compound & space group & system & functional & remark & result \\
\hline
Zn$_2$Cd$_4$SSe$_5$ & #156 & - & rev-vdW-DF2 & doubtful: it includes the strain energy of another functional's geometry & formation energy -0.60 eV/atom \\
AgScSe$_2$ & #160 & -1.5% uniaxial strain parallel to [0001] & DFT-LDA & - & energy relative to the unstrained cell 1.664 meV/atom; uniaxial stress, positive in tension -1.569 GPa \\
CoCu$_2$SiSe$_2$Te$_2$ & #5 & - & mBEEF & not the ground state; doubtful: it includes the strain energy of another functional's geometry & formation energy -0.20 eV/atom \\
RhIrBaP$_2$ & #119 & - & PET-OMat-S (machine-learned potential) & - & lowest optical phonon at the zone centre (negative if imaginary) 72.11 cm⁻¹ \\
RhLaP & #109 & - & vdW-DF-cx & - & density of states within about 0.2 eV of the Fermi level 0.548 states/eV per atom \\
HfZnCu$_2$S$_4$ & #121 & +1.6% equibiaxial strain in (001) & mBJ & - & computed band gap 1.61 eV \\
Zn$_4$PdSr & #216 & - & HSE & - & computed band gap 0.00 eV \\
Fe8In & I4/mmm & - & r²SCAN & - & formation energy 0.07 eV/atom \\
CsCuO & Cmcm & - & r²SCAN & - & computed band gap 1.31 eV \\
SrMgAlNbO6 & F-43m & - & AM05 & - & volume 11.3 Å³/atom \\
Y6Pd2LiAg3 & I4mm & - & GGA-PBEsol & - & volume 22.3 Å³/atom \\
Mo$_2$ScInO$_8$ & #164 & - & PET-MAD-S 1.6 (machine-learned potential) & - & bulk modulus 35 GPa \\
InGaAsSb & P4mm & -0.75% biaxial strain in the (001) plane & r²SCAN+SOC & - & volume 25.7 Å³/atom \\
Ca$_3$SrO$_4$ & #221 & - & PBEsol+D3(BJ) & - & static dielectric constant 19.0 \\
Bi$_3$AuNi & #11 & +2.25% [010]/[001] shear strain & r²SCAN & - & lowest optical phonon at the zone centre (negative if imaginary) 25.74 cm⁻¹ \\
SnAuCu & #216 & - & GGA-PBEsol & without LO-TO splitting & highest zone-center phonon frequency 161 cm-1 \\